First-principles data

compound  symmetry  system  functional  result
orthorhombic BaH2  -  -2.4% uniaxial strain parallel to [100]  PBEsol  lowest optical phonon at the zone centre (negative if imaginary) 62.29 cm⁻¹; mean electronic relative permittivity 4.682; long-wavelength refractive index (mean over directions) 2.164
hcp Pb  -  -  PBE  lowest optical phonon at the zone centre (negative if imaginary) 22.78 cm⁻¹
Al3AsSb2  P3m1  -  PBEsol  lowest optical phonon at the zone centre (negative if imaginary) 32.68 cm⁻¹
ordered WS0.5Se1.5  Pmn2_1, No. 31  (001) plane strained biaxially by -2.25%  PBE+D3(BJ)  lowest optical phonon at the zone centre (negative if imaginary) 27.88 cm⁻¹